| Compound | Case | Theory | Remark | Result |
|---|---|---|---|---|
| bare Si0.5Ge0.5(100) in the p(2×2) buckled-dimer reconstruction | C atom (in C8H13Pt; bonded to H and 2 C, and to Si of the surface) of reacted Pt(MeCp)Me3 (split into C8H13Pt (on Ge and Si) and CH3 (on Si)), adsorbate coverage of 0.82 per nm² | r2SCAN+rVV10 | one random arrangement of the alloy; other products may be lower | length of the C–H bond 1.09 angstrom; minimum C–C bond length 1.45 angstrom; length of the longest carbon–carbon bond 1.50 angstrom; length of the C-Si bond to the substrate 2.03 angstrom; height above the topmost non-hydrogen atom of the adsorbate-free surface 1.0 angstrom |
| clean Mo(110) surface | C atom (bonded to H, 2 C and Pt, and to Mo of the surface) of intact adsorbed Pt(MeCp)Me3, adsorbate coverage of 0.89 per nm² | r2SCAN+rVV10 | partly dissociated, with a bond stretched by over 18% | length of the C–H bond 1.11 angstrom; minimum C–C bond length 1.50 angstrom; length of the longest carbon–carbon bond 1.52 angstrom; length of the C–Pt bond 2.29 angstrom; length of the C-Mo bond to the substrate 2.30 angstrom; height above the topmost non-hydrogen atom of the adsorbate-free surface 2.3 angstrom |
| Ge(100)-(2×1), with one OH and one H on each dimer, and every OH on the same side of the row | C atom (in CH3; bonded to 3 H, and to Ge of the surface) of reacted InMe3 (split into C2H6In (on O) and CH3 (on Ge)), coverage 0.78 per nm² | r2SCAN+rVV10 | other products may be lower | length of the C–H bond 1.09 angstrom; length of the C-Ge bond to the substrate 1.97 angstrom; height above the topmost non-hydrogen atom of the adsorbate-free surface 0.3 angstrom |
| amorphous Ta2O5 surface with OH at an areal density of 4.7 nm⁻² | C atom (in CH3Al; bonded to 3 H and Al) of the adsorbed product of the step O-H* + O-AlMe2* → (O)2AlMe* + CH4 (earlier: AlMe3 monomer binds at O-H and loses Me as CH4), adsorbate coverage of 0.79 per nm² | r2SCAN+rVV10 | one small patch, and a learned potential made the glass; the surface is metastable, as it has a lower form; the product may have lower forms | length of the C–H bond 1.09 angstrom; length of the C–Al bond 1.94 angstrom; height above the topmost non-hydrogen atom of the adsorbate-free surface 0.1 angstrom |
| Y2O3(111) (bixbyite, hydroxylated, bridging OH: 3.1 nm⁻²) | C atom (in C5H7O2; bonded to 3 H and C; one of 2 alike) of reacted acetylacetone (enol) (split into C5H7O2 (on Y) and H (on O)), adsorbate coverage of 0.52 per nm² | r2SCAN+rVV10 | other products may be lower | length of the C–H bond 1.09 angstrom; C-C bond distance 1.51 angstrom; height above the topmost non-hydrogen atom of the adsorbate-free surface 1.8 angstrom |
| amorphous Al2O3 surface with OH at an areal density of 7.2 nm⁻² | C atom (bonded to 3 H and C; one of 6 alike) of intact adsorbed W(NtBu)2(NMe2)2, adsorbate coverage of 0.45 per nm² | r2SCAN+rVV10 | one small patch, and a learned potential made the glass; the surface is metastable, as it has a lower form; at best metastable, as a reacted form is lower | length of the C–H bond 1.09 angstrom; C-C bond distance 1.53 angstrom; height above the topmost non-hydrogen atom of the adsorbate-free surface 4.3 angstrom |
| bare monoclinic-phase HfO2 (001) substrate | C atom (bonded to H, O and 2 C) of intact adsorbed AlMe2(OiPr), adsorbate coverage of 0.95 per nm² | r2SCAN+rVV10 | the surface is metastable, as it has a lower form; at best metastable, as a reacted form is lower; a bond of the surface opens | length of the C–H bond 1.10 angstrom; length of the C–O bond 1.49 angstrom; C-C bond distance 1.51 angstrom; height above the topmost non-hydrogen atom of the adsorbate-free surface 2.3 angstrom |
| clean W(110) surface | C atom (bonded to H and 2 C, and to 3 W of the surface) of intact adsorbed Mo(C6H6)2, adsorbate coverage of 0.88 per nm² | r2SCAN+rVV10 | partly dissociated, with a bond stretched by over 18% | length of the C–H bond 1.12 angstrom; minimum C–C bond length 1.49 angstrom; length of the longest carbon–carbon bond 1.53 angstrom; d_min(C_ads–W_surf) 2.32 angstrom; max. C-W bond length (adsorbate-substrate) 2.65 angstrom; height above the topmost non-hydrogen atom of the adsorbate-free surface 1.8 angstrom |